With PBEsol, we obtain for Cu substituting for Mn in Mn2Rh3Sb (space group P-3m1) (1 in 12) a DOS within ~0.4 eV of EF of 0.569 states/eV per atom, a spin polarisation near the Fermi level of -3.08 %, a total spin magnetic moment of the cell of 50.96 Bohr magnetons and a highest spin moment of any atom of 3.801 Bohr magnetons.
With HSE06, we obtain for orthorhombic CSc3Zn (space group No. 63) a DOS within ~0.4 eV of EF of 0.703 states/eV per atom, a Hill-averaged shear modulus GH of 43.80 GPa, a Hill Young's modulus EH of 111.1 GPa, a Hill-averaged Poisson ratio of 0.268, a longitudinal sound velocity vl (polycrystalline) of 5.991 km/s and a transverse wave speed cT in a polycrystalline solid of 3.373 km/s.
With vdW-DF-C09, we obtain for Ca2Pd6Sb (space group C2/m) a DOS within ~0.4 eV of EF of 0.472 states/eV per atom.
Calculations on Fe substituting for Ag in Ti2Ag (space group I4/mmm) (1 in 9) with r2SCAN yield a DOS within ~0.4 eV of EF of 0.697 states/eV per atom, a spin polarisation near the Fermi level of -6.95 %, a total spin magnetic moment of the cell of 1.973 Bohr magnetons and a highest spin moment of any atom of 2.783 Bohr magnetons.
Calculations on the point defect Hf_{Ta} (site 2 of 3) in trigonal C2TaZr (space group No. 156) (1 in 9) with r2SCAN yield a DOS within ~0.4 eV of EF of 0.244 states/eV per atom.
With AM05, we obtain for the point defect I_{Se} in monoclinic AgMgO6Se2 (space group No. 12) (1 in 6) a DOS within ~0.4 eV of EF of 0.220 states/eV per atom.
Calculations on La4CuO7 (space group C2/m) with LDA yield a DOS within ~0.4 eV of EF of 0.064 states/eV per atom.
Calculations on V3Fe (space group Pm-3n) with HSE06 yield a DOS within ~0.4 eV of EF of 0.539 states/eV per atom.
With r2SCAN+SOC, we obtain for a neutral Ta vacancy in TaTi3C4 (space group Cmmm) (48-atom cell) a DOS within ~0.4 eV of EF of 0.210 states/eV per atom.
Calculations on zirconium-site vanadium in B1 zirconium(III) nitride (3.7% V) with PBEsol yield a DOS within ~0.4 eV of EF of 0.326 states/eV per atom, a spin polarisation near the Fermi level of 3.01 %, a total spin magnetic moment of the cell of 1.089 Bohr magnetons and a highest spin moment of any atom of 1.067 Bohr magnetons.
With LDA, we obtain for cubic ordered Hf0.25Zr0.75CoNiZn (space group No. 215) a DOS within ~0.4 eV of EF of 0.739 states/eV per atom.
Calculations on orthorhombic C2GaZr4 (space group No. 63) with HSE06 yield a DOS within ~0.4 eV of EF of 0.379 states/eV per atom.
Calculations on Ge substituting for C (site 1 of 3) in Zr6C5 (space group C2/m) (1 in 15) with PBEsol yield a DOS within ~0.4 eV of EF of 0.301 states/eV per atom.
With rMS-RPBEl, we obtain for a neutral As vacancy in CaPtAs (space group P-6m2) (24-atom cell) (remark: doubtful) a DOS within ~0.4 eV of EF of 0.457 states/eV per atom.
Calculations on orthorhombic NiSiTa (space group No. 62) with MVS yield a DOS within ~0.4 eV of EF of 0.538 states/eV per atom.
Calculations on the point defect V_{Pd}× (3-fold site) in triclinic Pd5S2 (space group No. 2) (28-atom cell) with AM05 yield a DOS within ~0.4 eV of EF of 0.626 states/eV per atom.
With r2SCAN+rVV10, we obtain for Cd substituting for Au in Ti3Co2Au3 (space group P-62m) (1 in 9) a DOS within ~0.4 eV of EF of 0.645 states/eV per atom.
Calculations on a neutral Pt vacancy (site 1 of 3) in La2Pt4AlGe3 (space group P-4m2) (30-atom cell) with r2SCAN yield a DOS within ~0.4 eV of EF of 0.489 states/eV per atom.
With r2SCAN, we obtain for the point defect V_{N}× (next to 6 Ti) in trigonal HfInNTi (space group No. 164) (32-atom cell) a DOS within ~0.4 eV of EF of 0.503 states/eV per atom.
With r2SCAN+D3(BJ), we obtain for the point defect V_{Zn}× in cubic ordered Zr0.5Ti0.5Zn2 (space group No. 216) (24-atom cell) a DOS within ~0.4 eV of EF of 0.455 states/eV per atom, a spin polarisation near the Fermi level of 5.78 % and a highest spin moment of any atom of 1.472 Bohr magnetons.
Calculations on A15 Nb3Pt (space group No. 223) with MS-PBEl yield a DOS within ~0.4 eV of EF of 1.063 states/eV per atom.
With r2SCAN, we obtain for the point defect In_{Mg} in antiperovskite CCo3Mg (25% In) a DOS within ~0.4 eV of EF of 0.783 states/eV per atom, a spin polarisation near the Fermi level of -25.57 %, a total spin magnetic moment of the cell of 11.48 Bohr magnetons and a highest spin moment of any atom of 1.070 Bohr magnetons.
With AM05, we obtain for the point defect Ag_{i}× in orthorhombic AgCuIn4 (space group No. 69) (24-atom cell) (remark: doubtful) a DOS within ~0.4 eV of EF of 0.302 states/eV per atom.
With r2SCAN+rVV10, we obtain for the point defect Pb_{Sb} in tetragonal Ni9SbZn2 (space group No. 123) (1 in 4) a DOS within ~0.4 eV of EF of 0.752 states/eV per atom, a spin polarisation near the Fermi level of -48.49 %, a total spin magnetic moment of the cell of 12.17 Bohr magnetons and a highest spin moment of any atom of 0.554 Bohr magnetons.
Calculations on the point defect Sn_{Al} in 211 MAX phase AlCTa2 (1 in 8) with optPBE-vdW yield a DOS within ~0.4 eV of EF of 0.341 states/eV per atom.
Calculations on the point defect Ge_{Al} in monoclinic Al4Au8Ca (space group No. 12) (1 in 8) with HSE06 yield a DOS within ~0.4 eV of EF of 0.261 states/eV per atom.
Calculations on hexagonal AlCu2Hf (space group No. 194) with vdW-DF3-opt1 yield a DOS within ~0.4 eV of EF of 0.369 states/eV per atom.
With r2SCAN+SOC, we obtain for the point defect H_{i}× in tetragonal RuSi3Th (space group No. 107) (25-atom cell) a DOS within ~0.4 eV of EF of 0.332 states/eV per atom.
With r2SCAN+D3(BJ), we obtain for Bi substituting for Ta (site 3 of 4) in Ta4MoSe10 (space group Cm) (1 in 12) a DOS within ~0.4 eV of EF of 0.474 states/eV per atom.
Calculations on the point defect Mg_{Rh}× in tetragonal Ga4MgRh2 (space group No. 136) (28-atom cell) with LDA yield a DOS within ~0.4 eV of EF of 0.364 states/eV per atom.
Calculations on 4Hb-tantalum disulphide (space group No. 194) with mTASK yield a DOS within ~0.4 eV of EF of 0.492 states/eV per atom.
Calculations on the point defect Sb_{As} (next to 1 As and 3 Re) in cubic As7Re3 (space group No. 229) (1 in 28) with r2SCAN yield a DOS within ~0.4 eV of EF of 0.456 states/eV per atom.